Simulation summary

[r²SCAN] Co3 S8 Ta2 (Pbam): Bader volume averaged over Co sites = 10.9 Å3, Bader volume averaged over Ta sites = 11.9 Å3, Bader volume averaged over S sites = 23.3 Å3
[r²SCAN+rVV10] C6H8CaO7 (C2/m): Bader volume averaged over Ca sites = 11.4 Å3, Bader volume averaged over H sites = 2.9 Å3, Bader volume averaged over C sites = 9.4 Å3, Bader volume averaged over O sites = 16.4 Å3
[r²SCAN] H1 O3 Sb1 (Fdd2): Bader volume averaged over Sb sites = 8.9 Å3, Bader volume averaged over O sites = 15.8 Å3, Bader volume averaged over H sites = 2.9 Å3
[r²SCAN+U] Ce1 H1 O5 S1 (P2₁/c): Bader volume averaged over Ce sites = 17.2 Å3, Bader volume averaged over H sites = 2.4 Å3, Bader volume averaged over S sites = 3.4 Å3, Bader volume averaged over O sites = 14.3 Å3